- Si-rich hydrogenated amorphous silicon nitride (a-SiN:H, 13 at.% H, Si₅₂N₅₆H₁₆ supercell), one H2 molecule, at one cell's bottleneck, in a ring of 6 Si and 4 N atoms, centred 1.81 Å from the nearest atom of the undisturbed glass, closest contact H to N 1.81 Å: rev-vdW-DF2 on r2SCAN+rVV10 geometries (remark: not checked against measurements; the glass is a bond-switching model) overall permeation barrier along the optimal minimum-energy path (MEP) through the glass, referenced to the isolated gas species 1.41 eV, diffusion barrier (highest point on the lowest-barrier path through the glass, relative to the lowest-energy site) 1.53 eV
- GeSe₂ in the amorphous state, one HCl molecule: PBE0-D3(BJ) on r2SCAN+rVV10 geometries (remark: not checked against measurements; a learned potential made the glass; in some cells the gas only turns or shifts at the saddle, or the barrier is only a lower bound for its path, or a lower path may be missing, or the top is approximate, as no saddle converged, or one of the path's saddles is unconfirmed, so the barrier may be too low) activation energy for permeation, from the gas phase to the top of the easiest path through the glass (median of 5 cells) 0.40 eV
- TiSi₂O₆ in the amorphous state, one H2O molecule, at one cell's bottleneck, in a ring of 3 Ti, 6 Si and 9 O atoms, centred 2.05 Å from the nearest atom of the undisturbed glass, closest contact H to O 1.85 Å: r2SCAN+rVV10 (remark: not checked against measurements; a learned potential made the glass; bonds of the glass change; a lower path may be missing) overall permeation barrier along the optimal minimum-energy path (MEP) through the glass, referenced to the isolated gas species 0.20 eV, diffusion barrier (highest point on the lowest-barrier path through the glass, relative to the lowest-energy site) 1.78 eV, zero-point energy correction to the permeation barrier 0.09 eV
- As₂Se₃ in the amorphous state, one CO molecule, at the limiting aperture of a single model cell, centered 2.24 Å from the closest atom of the undeformed glass, with a nearest contact of 2.77 Å from diffusant C to network As: PBE0-D3(BJ) on r2SCAN+rVV10 geometries (remark: not checked against measurements; a learned potential made the glass; one of the path's saddles is unconfirmed, so the barrier may be too low; a lower path may be missing) overall permeation barrier along the optimal minimum-energy path (MEP) through the glass, referenced to the isolated gas species 0.74 eV, diffusion barrier (highest point on the lowest-barrier path through the glass, relative to the lowest-energy site) 0.96 eV